Within r²SCAN, Ge$_{4}$Si$_{7}$C (Pm, #6) is found to have a formation energy per atom of 0.17 eV atom⁻¹. Ni$_{9}$ZnSb$_{2}$ (I4/mmm, #139) (I4/mmm order with 56% unlike pairs) was studied in PET-OMat-S (machine-learned potential), where its formation energy per atom equals -0.15 eV atom⁻¹. Within LDA, Te$_{2}$AsPCl$_{2}$ (Cm, #8) (remark: doubtful: it includes the strain energy of another functional's geometry) is found to have a formation energy per atom of -0.36 eV atom⁻¹. Mg2HgZnSe4 (R3m) was studied in r²SCAN, where its formation energy per atom equals -0.99 eV atom⁻¹. SnHgCu2SeS2Te (Cm) was studied in BEEF-vdW, where its formation energy per atom equals -0.22 eV atom⁻¹. Within optB88-vdW, Mo$_{2}$NbW$_{5}$ (Cmmm, #65) (remark: doubtful: it includes the strain energy of another functional's geometry) is found to have a formation energy per atom of -0.02 eV atom⁻¹. CoRuCu$_{16}$ (C2/m, #12) was studied in SOGGA (remark: doubtful: it includes the strain energy of another functional's geometry), where its formation energy per atom equals 0.11 eV atom⁻¹. Within vdW-DF-cx, TiPdCuIn (F-43m, #216) is found to have a formation energy per atom of -0.37 eV atom⁻¹. Sc$_{4}$GaSeS$_{2}$ (P2/m, #10) was studied in r2SCAN+rVV10, where its formation energy per atom equals -1.74 eV atom⁻¹. Within PBEsol, ZrGe3O8 (C2/m) is found to have a formation energy per atom of -2.15 eV atom⁻¹. Within PBEsol, Ir$_{4}$Ru$_{5}$Ni (P4/mmm, #123) is found to have a formation energy per atom of 0.02 eV atom⁻¹. ordered Hf$_{0.25}$Zr$_{0.75}$CoNiIn (P-43m, #215) was studied in MACE-MPA-0 (machine-learned potential), where its formation energy per atom equals -0.32 eV atom⁻¹. Within MACE-MPA-0 (machine-learned potential), Cd$_{4}$CuO$_{5}$ (I4/m, #87) is found to have a formation energy per atom of -0.99 eV atom⁻¹. Ni$_{3}$AuS (Pm-3m, #221) was studied in PBEsol, where its formation energy per atom equals -0.02 eV atom⁻¹. C8H7NSe2 (P21) was studied in r2SCAN+D4, where its formation energy per atom equals 0.05 eV atom⁻¹. Within PBEsol, SrAg$_{2}$Ga$_{3}$ (P6/mmm, #191) is found to have a formation energy per atom of -0.32 eV atom⁻¹. Within PBEsol, Cs$_{2}$BaCd$_{2}$Se$_{4}$ (C2/m, #12) is found to have a formation energy per atom of -1.16 eV atom⁻¹. CaPt$_{3}$Si$_{2}$ (P6/mmm, #191) was studied in HSE06 (remark: doubtful: it includes the strain energy of another functional's geometry), where its formation energy per atom equals -0.98 eV atom⁻¹. CrHfF6 (I4/mmm) was studied in PBEsol, where its formation energy per atom equals -3.19 eV atom⁻¹. BaCd$_{2}$Al (Cmcm, #63) was studied in MACE-MPA-0 (machine-learned potential), where its formation energy per atom equals -0.22 eV atom⁻¹. Within PBEsol, CaRuCoO$_{6}$ (P-31m, #162) is found to have a formation energy per atom of -1.40 eV atom⁻¹. Within r²SCAN, Pb$_{2}$CuWO$_{6}$ (C2/m, #12) is found to have a formation energy per atom of -1.61 eV atom⁻¹. Within vdW-DF2, PtTaS2Te2 (P3m1) is found to have a formation energy per atom of -0.47 eV atom⁻¹. Within rMS-RPBEl, V$_{2}$N (I4$_{1}$/amd, #141) (remark: doubtful: it includes the strain energy of another functional's geometry) is found to have a formation energy per atom of -0.76 eV atom⁻¹. Experiment gives V2N (P-31m) a formation enthalpy of -0.9138 eV/atom (298 K). TlGaSeTe (P-6m2, #187) was studied in r2SCAN+D3(BJ), where its formation energy per atom equals -0.30 eV atom⁻¹. Within PET-OMat-S (machine-learned potential), Gd3FeIn (Pm-3m) is found to have a formation energy per atom of -0.07 eV atom⁻¹. Mo$_{3}$Ru$_{4}$Zn (R-3m, #166) was studied in HSE06, where its formation energy per atom equals 0.10 eV atom⁻¹. Within r²SCAN, Hf$_{4}$CN$_{3}$ (Cmmm, #65) (remark: doubtful) is found to have a formation energy per atom of -1.84 eV atom⁻¹. Within r²SCAN, LaNi$_{2}$SiN (Cmcm, #63) is found to have a formation energy per atom of -0.85 eV atom⁻¹. Within MS2, Au$_{5}$CoNi$_{2}$ (I4/mmm, #139) (remark: doubtful: it includes the strain energy of another functional's geometry) is found to have a formation energy per atom of 0.11 eV atom⁻¹. Ge$_{6}$Se$_{5}$Te (C2/m, #12) was studied in r²SCAN, where its formation energy per atom equals -0.12 eV atom⁻¹. ordered Hg$_{0.5}$Zn$_{0.5}$Se$_{0.5}$Te$_{0.5}$ (P-4m2, #115) was studied in PET-OMat-S (machine-learned potential), where its formation energy per atom equals -0.36 eV atom⁻¹.